First-principles data

Compound  Symmetry  Case  Theory  Remark  Result
single gas-phase pair of neutral Pt atoms  -  lowest electronic state found, classical scattering by the repulsive part of the potential, by centre-of-mass energy  scalar-relativistic PBE0  not checked against measurements  momentum-transfer cross section (at 100 eV) 5.56 Å²; momentum-transfer cross section (at 300 eV) 3.76 Å²; momentum-transfer cross section (at 1000 eV) 2.27 Å²; momentum-transfer cross section (at 3000 eV) 1.34 Å²
low-density a-InGaZnO4 (ρ = 5.24 g/cm³)  -  O atom (bonded to 2 In and 1 Zn; 3.59 Å from the defect) at an O vacancy holding one H (charge -1; as H on metal; the missing O was bonded to 2 In and 2 Zn; nearest metals In at 1.7 Å, Zn at 1.8 Å, In at 2.1 Å, Zn at 2.3 Å and Ga at 3.4 Å)  r²SCAN  such values missed their lab check; a learned potential made the glass; it may ionize in a larger cell; metals trap two of the electrons, and in HSE06 such forms are almost never as stable as charge +1  quadrupole coupling C_Q of ¹⁷O 4.80 MHz; field-gradient asymmetry η 0.49
reaction Ni(acac)2* + H* → Ni(acac)* + Hacac* on Ni/Si-terminated NiSi(111) precovered with 2.6 H per nm²  -  1.54 nm² cell, Hacac: acetylacetone (enol), acac: acetylacetonate  harmonic transition-state theory on r2SCAN+rVV10//rev-vdW-DF2  the same calculation in rev-vdW-DF2 missed its lab check on clean surfaces' barriers; the layer rearranges into a higher form than its reference, and a lower one may exist; only an estimate, as no saddle converged; may be too fast, as any rise to the separated fragments isn't counted  log10 of the forward rate constant in s⁻¹ (200 °C, per site at unit coverages) -4.2; log10 of the forward rate constant in s⁻¹ (300 °C, per site at unit coverages) -1.4; log10 of the forward rate constant in s⁻¹ (400 °C, per site at unit coverages) 0.6
amorphous Ta2O5 with 4.7 OH per nm²  -  reaction O-[C5H13O2Si]* + Hf(NMe2)4 → O-Hf(NMe2)3* + [C5H13O2Si]NMe2 (Hf(NMe2)4 = tetrakis(dimethylamido)hafnium) at a full inhibitor layer of trimethoxy(propyl)silane (bound by Si(nPr)(OMe)3 + H* → SiC5H13O2* + CH4O; 1.6 per nm²), 1.27 nm² cell  optB88-vdW//r2SCAN+rVV10  not checked against measurements; one patch of a glass that a learned potential made; other bonds change too; the separated products may be too high; the slab has a lower form  reaction energy (from the separated reactants to the separated products) 0.02 eV
α-quartz silica  P3221  complex formed by an interstitial Li atom and a substitutional C impurity at the Si site (Li_i–C_Si), charge -1, C1 symmetry, local vibrational mode: the highest of 3, mainly a stretch of O-C  r²SCAN  its lab check passed, but had no case like this  harmonic wavenumber 1304 cm-1; harmonic wavenumber (¹³C in place of ¹²C at the defect's C) 1288 cm-1; harmonic wavenumber (¹⁸O in place of ¹⁶O at an O 1.33 Å from the defect's C) 1272 cm-1
one Li atom on free-standing pristine monolayer h-BN, at 4% biaxial tension  -  -  r2SCAN+rVV10  not checked against measurements  barrier to pass through the sheet from where it lands 5.05 eV
ordered InAs0.25P0.75  P-43m  substitutional Si impurity at the P site (SiP), an ordered alloy  r2SCAN+rVV10  -  unpaired electrons (charge 0) 1; unpaired electrons (charge -1) 0.0; local moment on the Si atom (charge 0, in its PAW sphere) 0.13 μB
cubic boron arsenide  -  substitutional C impurity at the B site (CB), neutral, 1 unpaired electron  r²SCAN  rough, as its electronic state depends on the k-points  distance from C to As (the nearest As) 2.06 Å; distance from C to As (the 2nd to 4th nearest As) 2.08 Å